Simulation summary

crystal; symmetry; theory; shear modulus (Hill average) [GPa]; Young's modulus (Hill average) [GPa]; elastic constant C11 [GPa]; elastic constant C12 [GPa]; elastic constant C13 [GPa]; elastic constant C33 [GPa]
Zn3STe2; I-4m2; PET-OMAD-S (machine-learned potential); 26.77; 69.18; 102.8; 22.11; 42.93; 77.66